Computed values

According to DFT (PBE), Zn₂EuPAs in No. 156 (+3.6% shear strain between [11-20] and [1-100]) has a largest on-site spin moment of 6.562 Bohr magnetons, a strain-induced change in total energy of 3.577 meV atom⁻¹ and a shear component of the stress tensor of 1.515 GPa.
According to PBE+U, Ta₂MnSr₃O₉ in No. 164 has a largest on-site spin moment of 4.580 Bohr magnetons.
According to HSE03, a sheet of SnVS₄ (remark: doubtful: the run may have ended in a false, metastable or unconverged electronic or spin state) has a largest on-site spin moment of 1.257 Bohr magnetons.
At the DFT (PBE) level, CeOTe in No. 156 (-1.6% biaxial strain in the (11-20) plane) shows a largest on-site spin moment of 0.135 Bohr magnetons, a strain-induced change in total energy of 1.695 meV atom⁻¹ and a mean biaxial stress (tension positive) of -0.664 GPa.